1. loellingite iron diarsenide, neutral Ar interstitial, 24-atom cell: rVV10 total magnetic moment per cell 1.983 Bohr magnetons, largest local magnetic moment (spin contribution) 0.601 Bohr magnetons
2. wurtzite cadmium monoxide in P63mc, #186, Ag-on-Cd substitution, under -1% of biaxial strain in the (0001) plane, 12.5% Ag: DFT-PBEsol total magnetic moment per cell 0.995 Bohr magnetons, largest local magnetic moment (spin contribution) 0.312 Bohr magnetons
3. MgZnO2 in Cm, Fe substituting for Zn (site 2 of 4), 25% Fe: DFT-r2SCAN total magnetic moment per cell 4.041 Bohr magnetons, largest local magnetic moment (spin contribution) 3.578 Bohr magnetons
4. marcasite FeS2 in Pnnm, Br substituting for S, under +2% of biaxial strain in the (001) plane, 1 in 16: RPBE total magnetic moment per cell 0.986 Bohr magnetons, largest local magnetic moment (spin contribution) 0.278 Bohr magnetons
5. beta-trisilicon tetranitride in P63/m, #176, C-on-N substitution (site 1 of 2), 1 in 24: DFT-PBEsol total magnetic moment per cell 1 Bohr magnetons, largest local magnetic moment (spin contribution) 0.364 Bohr magnetons
6. GaAl5N6 in P3m1, #156, C-on-N substitution (site 5 of 6), 5.56% C: DFT-PBE total magnetic moment per cell 1 Bohr magnetons, largest local magnetic moment (spin contribution) 0.344 Bohr magnetons
7. Cd2ZnSeSTe in Pmm2, Sb substituting for S (next to 2 Cd and 2 Zn), 1 in 4: DFT-PBE (remark: doubtful: the moment doesn't fit the electron count, so bands are partly filled on this k-mesh) total magnetic moment per cell 0.778 Bohr magnetons, largest local magnetic moment (spin contribution) 0.149 Bohr magnetons
8. YAl3N4 in C2/m, #12, Cd-on-Al substitution (6-fold site), 1 in 12: DFT-PBEsol (remark: doubtful) total magnetic moment per cell 0.111 Bohr magnetons, largest local magnetic moment (spin contribution) 0.020 Bohr magnetons
9. Zn3InGaO6 in R3m, #160, neutral Zn vacancy defect (site 2 of 3), 33-atom cell: DFT-PBE (remark: doubtful: the moment doesn't fit the electron count, so bands are partly filled on this k-mesh) total magnetic moment per cell 1.843 Bohr magnetons, largest local magnetic moment (spin contribution) 0.278 Bohr magnetons
10. rutile iridium(IV) oxide, Cr-on-Ir substitution, 1 in 8: DFT-r2SCAN (remark: doubtful) total magnetic moment per cell 0.641 Bohr magnetons, largest local magnetic moment (spin contribution) 2.158 Bohr magnetons
11. ordered MoS0.5Se1.5 in P3m1, #156, neutral Mo vacancy defect (next to 3 S and 3 Se), 24-atom cell: optB86b-vdW total magnetic moment per cell 0.009 Bohr magnetons, largest local magnetic moment (spin contribution) 0.002 Bohr magnetons
12. Ni20B6Sn3 in Fm-3m, Mn substituting for Ni (3-fold site), 1 in 20: DFT-r2SCAN (remark: doubtful: the moment doesn't fit the electron count, so bands are partly filled on this k-mesh) total magnetic moment per cell 6.413 Bohr magnetons, largest local magnetic moment (spin contribution) 3.436 Bohr magnetons